Compound & Symmetry & Case & Method & Density of states within about 0.4 eV of the Fermi level [states/eV per atom] \\
\hline
monoclinic Sr$_3$Al$_2$Si$_2$ & C2/m & Cd atom occupying an Al lattice site, 1 of 10 replaced & HSE06 & 0.238 \\
Ti3Mo2Al & P4/mmm & neutral Al-on-Mo antisite, 24-atom cell & HSE06 & 0.657 \\